Compound, Symmetry, Functional, Remark, ΔH_mix relative to Cs2SnGeBr6 (P4/mmm) and Cs2SnGeCl6 (P4/mmm) [meV atom⁻¹]
ordered CsSn0.5Ge0.5Br0.5Cl2.5, "Pmmm, No. 47", HSE06, doubtful: it includes the strain energy of another functional's geometry, -5.142